{"compound": "clean m-ZrO2(-111)", "system": "surface Zr atom (bonded to 6 O and H; 1.1 Å below the adsorbate-free surface's top heavy atom) beside intact adsorbed SiH2(NEt2)2, coverage 0.75 × 10¹⁴ cm⁻²", "method": "r²SCAN ΔSCF on r²SCAN+rVV10 geometries", "remark": "its lab check passed, but had no case like this; its calibration, in a metal, may not carry over; less sure for a transition metal in a compound", "core-level Zr 3d5/2 binding energy (from the vacuum level of the adsorbate-free surface, calibrated to one measured line) [eV]": 186.79}
{"compound": "β-Si3N4 (0001) covered by 6.0 F and 6.0 NH per square nanometre", "system": "Zr atom (bonded to 4 Cl, and to F of the surface) of intact adsorbed ZrCl4, coverage 0.67 × 10¹⁴ cm⁻²", "method": "HSE06 ΔSCF on r²SCAN+rVV10 geometries", "remark": "its lab check passed, but had no case like this; its calibration, in a metal, may not carry over; less sure, as electrons probably drifted into a level that the hole pulls down; less sure for a transition metal in a compound", "core-level Zr 3d5/2 binding energy (from the vacuum level of the adsorbate-free surface, calibrated to one measured line) [eV]": 188.24}
{"compound": "bare Ir(111)", "system": "Zr atom (bonded to 4 N, and to 2 Ir of the surface) of intact adsorbed Zr(NEtMe)4, coverage 0.63 per nm²", "method": "RPBE ΔSCF on r²SCAN+rVV10 geometries", "remark": "its lab check passed, but had no case like this; its calibration, in a metal, may not carry over; less sure for a transition metal in a compound", "core-level Zr 3d5/2 binding energy (from the Fermi level, calibrated to one measured line) [eV]": 180.04}